optB88-vdW//rev-vdW-DF2 run on the reaction Mo(C6H6)(CO)3* → Mo(cyclo[CCHCHCHCHCH])(CO)3* + H* on Mo(110) precovered with 11.4 O per nm², 1.75 nm² cell (remark: the same calculation in rev-vdW-DF2 missed its lab check on clean surfaces' barriers; the layer has a lower arrangement that the search missed; the layer rearranges into a higher form than its reference, and a lower one may exist) finished: reverse activation barrier from the separately adsorbed products = 1.46 eV, energy of the transition state relative to the gas-phase reactant = 0.13 eV